First-principles data

adsorbate-free Cu (111) facet, Si atom (bonded to 3 O and C) of intact adsorbed SiPh(OMe)3, adsorbate coverage of 0.67 per nm²; RPBE ΔSCF on r2SCAN+rVV10 geometries (remark: not checked against measurements); core-level Si 2p3/2 binding-energy shift (relative to Si bonded to 3 O and C in gaseous SiPh(OMe)3, after adding the adsorbate-free surface's work function) -0.04 eV
Y2Si2O7 in the amorphous state, reaction Si-O + HF → Si-F + H-O of one molecule with one Si-O bond, attack on Si with 4 O ligands, at one bond of length 1.57 Å selected for a low TS, leaving O attached to 1 Si and 2 Y at 125° and 140° relative to the bond; rev-vdW-DF2 on r2SCAN+rVV10 geometries (remark: barely checked against measurements; a learned potential made the glass; other bonds change too; probably about 0.2 eV too low, to judge by coupled cluster on molecules; the search is unsure in glasses with a metal; the highest of 2 saddles; includes the molecule's move from another atom, where it may react more easily; the attacked bond doesn't fully break); activation barrier (from the molecule's lowest state beside the bond) 0.26 eV
clean β-Si3N4(0001) surface, C atom (in C3H7O; bonded to H, O and 2 C) of reacted AlMe2(OiPr) (split into Al (on N), 2 × CH3 (on Si) and C3H7O (on Si)), adsorbate coverage of 0.67 per nm²; HSE06 ΔSCF on r2SCAN+rVV10 geometries (remark: not checked against measurements; the surface is metastable, as it has a lower form; other products may be lower); core-level C 1s binding-energy shift (relative to C bonded to H, O and 2 C in gaseous AlMe2(OiPr)) 0.32 eV
amorphous Ga-Zn-O with Ga:Zn = 5:1, Ga atom (bonded to 4 O; 2.92 Å from the defect) at interstitial H (charge -1; as H on metal; nearest metals Ga at 1.6 Å, Ga at 2.3 Å, Ga at 2.8 Å, Ga at 2.9 Å and Zn at 3.0 Å); r²SCAN (remark: such values missed their lab check; a learned potential made the glass; usually not the lowest form at this charge); quadrupole coupling C_Q of ⁷¹Ga -11.6 MHz; field-gradient asymmetry η 0.71
protolytic elimination of CH3OH from Hf(CH3O)(NH2)3 + NH3 to form Hf(NH2)4 in the gas phase; ωB97X-D3(BJ); reaction entropy at 298 K and 1 bar 11.9 J/(mol K); zero-point contribution to the reaction enthalpy -0.4 kJ/mol
surface-hydroxylated m-HfO2(-111) (2.3 OH_t and 2.3 OH_br per nm²), O atom (in H2O2Zr; bonded to H and Zr, and to Hf of the surface) of the adsorbed product of the step O-H* + O-Zr(OH)3* → (O)2Zr(OH)2* + H2O (earlier: ZrCl4 binds at O-H and loses Cl as HCl, then H2O replaces the grafted group's Cl with OH, releasing HCl (three times)), adsorbate coverage of 0.76 per nm²; PBEsol ΔSCF on r2SCAN+rVV10 geometries (remark: its lab check passed, but had no case like this; the product may have lower forms); core-level O 1s binding energy (from the vacuum level of the adsorbate-free surface, calibrated to one measured line) 537.18 eV; core-level O 1s binding-energy shift (relative to the substrate's own line) 1.83 eV
AlCl3F* dissociation to AlCl2F* + Cl* on the (110) face of Al-terminated D0₂₃ (ZrAl3-type) ZrAl3; r2SCAN+rVV10//rev-vdW-DF2 (remark: the same calculation in rev-vdW-DF2 missed its lab check; no saddle, as the path falls straight to the products; the top lies below the separated reactants or products); energy of the proposed path's top above the adsorbed reactant -0.09 eV
cubic IrAl (space group Pm-3m), Ti replacing Al (TiAl); r²SCAN (remark: not checked against measurements; the ideal crystal is unstable in this method); solution energy (against bulk Ti and bulk Al) 0.21 eV
m-ZrO2 (P21/c) with 3.12% N and 3.12% F on the anion sublattice, σ = 0, Zr32O60N2F2 supercell; HSE06 on r2SCAN+rVV10 geometries (remark: not checked against measurements); energy relative to the polar Pca21 phase -70.2 meV per formula unit
hydroxylated bixbyite In2O3(111) surface with a bridging OH density of 3.4 nm⁻², reaction O-H* + SnI4 → O-SnI3* + HI (first ligand exchange), 1.78 nm² simulation cell; transition-state theory on rev-vdW-DF2//r2SCAN+rVV10 (remark: r2SCAN+rVV10 missed its lab check on barriers; a lower path may exist; the products lie above the transition state; the saddle may be that of another motion); log10 of the rate of crossing the barrier in s⁻¹ (from the gas at 1 Torr, per free site, 200 °C) 0.5; log10 of the rate of crossing the barrier in s⁻¹ (from the gas at 1 Torr, per free site, 300 °C) 0.6; log10 of the rate of crossing the barrier in s⁻¹ (from the gas at 1 Torr, per free site, 400 °C) 0.7; log10 of the rate constant of crossing the barrier in s⁻¹ (from the adsorbed state, 100 °C) -2.5; log10 of the rate constant of crossing the barrier in s⁻¹ (from the adsorbed state, 200 °C) 1.0; log10 of the rate constant of crossing the barrier in s⁻¹ (from the adsorbed state, 300 °C) 3.3
Hf(NMe2)4 adsorbed on fluorinated rutile SnO2(110), with 4.7 terminal F and 4.7 bridging F per nm², 0.78 intact molecules per nm²; rev-vdW-DF2//r2SCAN+rVV10 (remark: not checked against measurements; a lower structure may have been missed; depends on the slab's thickness; at best metastable, as a reacted form is lower in r2SCAN+rVV10); adsorption energy (negative if bound) -3.20 eV
amorphous In-Zn-O with In:Zn = 5:1, O atom (bonded to 3 In and 1 Zn; 3.26 Å from the defect) at an O vacancy (charge +2; the missing O was bonded to 4 In; nearest metals In at 2.3 Å, In at 2.7 Å, In at 2.7 Å, In at 2.9 Å and In at 3.5 Å); r²SCAN (remark: such values missed their lab check; a learned potential made the glass; includes a lasting rearrangement of the glass); quadrupole coupling C_Q of ¹⁷O -2.91 MHz; field-gradient asymmetry η 0.73
reaction TiCpCl3* → TiCpCl2* + Cl* on Al-terminated γ-TiAl(110) precovered with 6.6 H per nm², periodic surface cell of 1.37 square nanometres; harmonic transition-state theory on rev-vdW-DF2 (remark: this method missed its lab check on clean surfaces' barriers; counts from the reactant's rearranged layer; the top may be too high, as its layer is in a higher form than the reactant's; may be too fast, as any rise to the separated fragments isn't counted); log10 of the reaction probability per collision from the gas (300 °C, if the layer doesn't block it) 0.0
In-Ga-Zn oxide (amorphous, 10:1:1 metal atomic ratio), Zn atom (neighbours O at 1.90, 1.94, 2.02, 2.19 and 2.23 Å; nearest metal In at 2.93 Å), quenched sample no. 5, free of defects; r2SCAN ΔSCF (remark: not checked against measurements; a learned potential made the glass); core-level Zn 2p binding-energy shift (relative to its element's mean in the defect-free film) -0.38 eV
reaction Rh(CH2CHCH2)3(g) + 9/4 chd(g) → Rh(s) + 15/4 C6H6(g) + 21/4 H2(g), chd: 1,3-cyclohexadiene; RPBE//rev-vdW-DF2 (remark: this method missed its lab check, putting depositions too far uphill); electronic reaction energy -1.59 eV; reaction free energy with each gas at 1 bar (200 °C) -5.77 eV; reaction free energy with each gas at 1 bar (300 °C) -6.43 eV; reaction free energy with each gas at 1 bar (400 °C) -7.11 eV
wurtzite gallium nitride (space group P63mc), defect pair of Mg replacing Ga and Fe replacing Ga (MgGa–FeGa), charge -1, spin 5/2, about Cs symmetry, nucleus: Ga with 4 N at 1.94 to 1.95 Å, 3.18 Å from the atom with the most spin; PBEsol on HSE06 geometries (remark: the isotropic part lacks core polarization); isotropic ⁶⁹Ga hyperfine coupling a 10.6 MHz; axial ⁶⁹Ga hyperfine coupling b (A∥ = a + 2b) 1.10 MHz
gaseous AsMe2(NHtBu), name: (tert-butylamino)dimethylarsine; G0W0@ωB97X-D3(BJ)//ωB97X-D3(BJ) (remark: not checked against measurements); binding energy of occupied level 13 (counted from the highest, with levels of like energy grouped) 22.2 eV; binding energy of occupied level 14 (counted from the highest, with levels of like energy grouped) 22.9 eV; binding energy of occupied level 15 (counted from the highest, with levels of like energy grouped) 24.2 eV; binding energy of occupied level 16 (counted from the highest, with levels of like energy grouped) 27.3 eV
diamond cubic Si (space group Fd-3m), C on Si's site next to Te on Si's site, net spin 1 μB at charge +1 and 0 μB at charge 0; DD-r2SCAN (remark: such barriers missed their lab check, and real ones can be far lower); Marcus capture barrier (electron capture at charge +1) 0.55 eV; Marcus capture barrier (hole capture at charge 0) 0.36 eV
amorphous In-Zn oxide (In:Zn = 1:3), Zn atom (bonded to 4 O; 3.70 Å from the defect) at an O vacancy holding one H (charge +1; as H on metal; the missing O was bonded to 1 In and 3 Zn; nearest metals Zn at 1.8 Å, In at 2.1 Å, Zn at 2.5 Å, Zn at 2.6 Å and Zn at 2.9 Å); r²SCAN (remark: not checked against measurements; a learned potential made the glass; without the cell's charged background, about 0.2 eV higher per unit of positive charge; with the core hole its sign may differ); initial-state Zn 1s binding-energy shift (relative to its element's mean in the defect-free film) 0.65 eV; initial-state Zn 1s binding-energy shift (relative to the same atom without the defect) 0.12 eV
B diffusion along the coincidence interface of Mo(110) with Si-terminated 3C-SiC(111), domain-matched at 6:5 surface unit cells, 19.5° twist, SiC carrying strains of 2.3% and 0.2%; r²SCAN (remark: this method missed its lab check; an idealized interface; some host atoms leave their sites in the lowest form); activation energy including any defect formation (along [-111]) 1.11 eV; activation energy including any defect formation (along [1-12]) 1.88 eV; activation energy in the easiest direction minus the bulk's -0.17 eV; activation energy in the easiest direction minus the bulk's, plus the segregation energy -2.30 eV
heavily doped InGaZnO4 (R3m) in which 1.4×10²¹ arsenic atoms per cm³ replace 11.1% of the zinc atoms, crystal with separate Ga and Zn layers, periodic neutral impurities, cell held at the host r2SCAN lattice, point group 1 at the dopant, SOC neglected; LAK on r2SCAN geometries (remark: the same calculation in HSE06 missed its lab check; another form is close in energy, and other methods may prefer it); optical effective mass along c (undoped host with as many electrons in rigid bands) 0.518 m_e; optical effective mass perpendicular to c (undoped host with as many electrons in rigid bands) 0.444 m_e
fluorinated anatase TiO2(101), with 5.2 terminal F and 5.2 bridging F per nm², after adsorbing 3.4 HF per nm², in-plane supercell area: 1.16 nm2; r2SCAN+rVV10 (remark: a rebuilt layer, which a real surface needn't reach; from a provisional projection); mean H-O ICOHP (added H bonded to 1 O) -9.25 eV; mean H-O bond order ICOBI (added H bonded to 1 O) 0.71
V_O near the m-ZrO2(001)/a-SiO2 interface, layer: amorphous SiO2, distance from interface 2: 0.6 Å, bonded atoms: 1 Si + 1 Zr; HSE06 (remark: one site in one model; this method missed its lab check); effective correlation energy U (charge 0) 1.72 eV; effective correlation energy U (charge -1) 0.60 eV
reaction Pt(CH3)3(Cp)* → Pt(CH3)2(Cp)* + CH3* on Si-terminated PtSi(011) (axes b < a < c) precovered with 15.8 Si per nm², periodic surface cell of 1.58 square nanometres; harmonic transition-state theory on RPBE//rev-vdW-DF2 (remark: the surface itself rearranges; the search may have missed a lower arrangement of the layer; may be too fast, as any rise to the separated fragments isn't counted); log10 of the reaction probability per collision from the gas (300 °C) -13.9
antimony-doped rutile GeO2 (P42/mnm), 6.25% Ge-site substitution, 2.2×10²¹ cm⁻³, neutral dopants in a periodic supercell, undoped r2SCAN lattice parameters, without SOC; LAK on r2SCAN geometries (remark: not checked against measurements); dopant scattering potential for electrons (rms matrix element times cell volume, between states 0.90 Å⁻¹ apart and 1.89 eV from the band edge) 87 eV Å³
4H-SiC (space group P63mc), Mg on Si's site next to O on C's site, 4H polytype, charge +1, spin 1/2, on the hexagonal site of C and the quasi-cubic site of Si, about C1 symmetry, nucleus: C with 4 Si at 1.88 to 1.90 Å, 2.89 Å from the atom with the most spin, the higher in isotropic coupling's size of 2 such; r2SCAN on HSE06 geometries; net spin on the atom (in its Voronoi cell) 0.060 electrons
adsorbate-free Al (111) facet, Si atom (in C3H9Si; bonded to 3 C, and to Al of the surface) of the adsorbed product of the step SiHMe3 → SiMe3* + H*, adsorbate coverage of 0.91 per nm²; RPBE ΔSCF on r2SCAN+rVV10 geometries (remark: its lab check passed, but had no case like this; the product may have lower forms); core-level Si 2p3/2 binding energy (from the Fermi level, calibrated to one measured line) 99.37 eV
adlayer of Cp on Si/Ti-terminated C54-TiSi2(131) (axes a < b < c), periodic surface cell of 1.84 square nanometres; rev-vdW-DF2 (remark: not checked against measurements); mean formation energy per adsorbate (0.5 per nm², against CH4(g) and H2(g)) 3.81 eV; mean formation energy per adsorbate (1.1 per nm², against CH4(g) and H2(g)) 3.81 eV; mean formation energy per adsorbate (1.6 per nm², against CH4(g) and H2(g)) 3.87 eV; mean formation energy per adsorbate (2.2 per nm², against CH4(g) and H2(g)) 4.04 eV; mean formation energy per adsorbate (2.7 per nm², against CH4(g) and H2(g)) 4.34 eV; mean formation energy per adsorbate (3.3 per nm², against CH4(g) and H2(g)) 4.58 eV
monoclinic IGZO (InGaZnO4) (space group P2/m), Re replacing Ga (ReGa), Ga and Zn ordered in rows, charge +1, spin 3/2, about C1 symmetry, nucleus: Re with 5 O at 1.92 to 2.09 Å, part of the defect and with the most spin; DD-PBE0 on HSE06 geometries; net spin on the atom (in its Voronoi cell) 2.211 electrons
adsorbed SiHCl3 on CoSi(100) (mixed Co/Si termination, Co precoverage 20.5 nm⁻²), periodic surface cell of 1.17 square nanometres; r2SCAN+rVV10//rev-vdW-DF2 (remark: the same calculation in rev-vdW-DF2 missed its lab check on clean surfaces; the energy of spin polarization is rev-vdW-DF2's; it may split as it lands; the slab's lower magnetic state isn't used); adsorption energy (negative if bound) -0.99 eV
aqueous cleavage of the Al-O bond of Al(OH)2(H2O)-OSi(OH)3 (a cluster model of a silicate of Al) by two HF, route starting with metal binding of the new group, in 1 M pre-associated etchant with 3 extra explicit solvent waters; r2SCAN-D4/SMD//B3LYP-D4 (remark: this method missed its lab check; the change with temperature is unreliable; the metal has fewer neighbors than in many solids, so may react far more easily than its film; the metal may hold too few waters; ωB97M-V's barriers on metals are below measured ones; forms with a further bridge, which can be much lower, were left out); log10 of the Eyring rate per bond in s⁻¹ (80 °C, 1 mol/L of preassociated etchant) 6.8
H3PO4(aq) cleavage of Si-O in Si(C6H5)(OH)2-OSiH3, a model cluster for a low-k film or a monolayer of silane, 3 additional explicit H₂O, etchant at 1 mol L⁻¹, associative reaction path; LC-ωPBE-D3(BJ)/SMD//B3LYP-D4 (remark: this method missed its lab check; the change with temperature is unreliable); log10 of the Eyring rate per bond in s⁻¹ (80 °C, 1 mol/L of etchant) 1.7; log10 of the Eyring rate per bond in s⁻¹ (160 °C, 1 mol/L of etchant) 1.9